Computed values

According to LAK on r2SCAN geometries, an O vacancy (charge +1; the missing O was bonded to 2 In and 1 Zn; nearest metals Zn at 1.9 Å, In at 2.0 Å, In at 2.0 Å, Ga at 3.3 Å and Zn at 3.6 Å) in InGaZnO$_4$ (amorphous, quench rate = 3 K/ps) (remark: not checked against measurements; a learned potential made the glass; this form is never the stable one in HSE06) has an overall ESR hyperfine broadening from In, Ga and H nuclei (standard deviation σ) of 184.4 mT, an overall ESR hyperfine broadening from In, Ga and H nuclei (standard deviation σ, single dominant nucleus excluded) of 122.5 mT and a PR_spin (fraction of cell, ≈170 atoms) of 0.077.
At the r2SCAN-D4//ωB97X-D3(BJ) level, gaseous TaCl3(NEtMe)⁻ (singlet, anion of: trichloro(ethylmethylamido)tantalum) (remark: a ground state's spin is unsure) shows a singlet–triplet electronic energy gap (E$_T$ − E$_S$) of 0.08 eV.
At the RPBE + transition-state theory with r2SCAN vibrations level, the Ni vacancy on Al-terminated D513 Ni2Al3(10-10) (ideal cut, lowest-energy termination) (remark: the same calculation in r2SCAN missed its lab check on pure metals' adatoms; its lowest form is Al vacancy plus Al on Ni's site; a lower path may exist) shows a log10 of the defect diffusivity perpendicular to [010] in cm²/s at 300 °C of -20.8.
At the optB88-vdW//rev-vdW-DF2 level, a (111) slab of scandium monosilicide (ScSi) in Cmcm, orthorhombic (outer planes as cut: Si/Sc/Sc/Si at depths of 0.0/0.1/0.7/0.9 Å, axes: 4.0 × 9.9 × 3.7 Å) (remark: not checked against measurements) shows a specific surface energy of 1.36 J/m^2.
According to PBEsol, a 6-atom Ta cluster on CH$_3$-terminated Si(111), with one CH$_3$ per top-layer Si atom (most stable configuration found, no reaction with the surface) (remark: the same calculation in r2SCAN+rVV10 missed its lab check; may include a change of the surface itself; rests on an intact structure that is metastable against reacting with the surface) has an energy gain per atom on clustering of isolated adatoms (positive if clustering is favourable) of 5.36 eV and an energy cost of splitting off one atom as an isolated adatom of 6.53 eV.
At the r2SCAN ΔSCF on r2SCAN+rVV10 geometries level, a surface Hf atom (bonded to 5 O; 1.6 Å below the adsorbate-free surface's top heavy atom) beside the adsorbed product of the step O-H* + (O)2Hf(NEtMe)2* → (O)3Hf(NEtMe)* + HNEtMe (earlier: Hf(NEtMe)4 binds at O-H and loses NEtMe as HNEtMe, then the grafted group loses NEtMe as HNEtMe to another O-H) on hydroxylated m-HfO$_2$($\bar{1}$11) with terminal and bridging OH coverages of 2.3 and 2.3 nm⁻² (at a coverage of 0.76/nm²) (remark: its lab check passed, but had no case like this; its calibration, in a metal, may not carry over; the product may have lower forms; less sure for a transition metal in a compound) shows a Hf 4f7/2 binding energy (referenced to the vacuum level of the adsorbate-free surface, calibrated to one measured line) of 21.34 eV.
According to RPBE on rescaled rev-vdW-DF2 geometries, Hf in place of one Mo atom in the top plane of the stepped Mo(321) surface (remark: the same calculation in rev-vdW-DF2 missed its lab check on pure metals) has a reaction energy ΔE for host + Hf(s) → Hf-substituted host + Mo(s) of -0.85 eV and an impurity segregation energy, E(this site) − E(same site type 4.0 Å deep) of -0.48 eV.
At the RPBE level, a single iridium atom on the (0001) face of cobalt shows a shortest interatomic distance to Co at the equilibrium adsorption site (lowest in energy) of 2.36 Å, a vertical adatom height in the most favourable adsorption site, referenced to the clean surface's outermost atom of 1.84 Å, a net atomic charge from Bader analysis at the most stable site of -0.45 e, an absolute value of the Hirshfeld-projected spin moment on the adatom, most stable site of 1.45 μ_B and a relative energy of the hcp site with respect to the fcc site of -0.110 eV.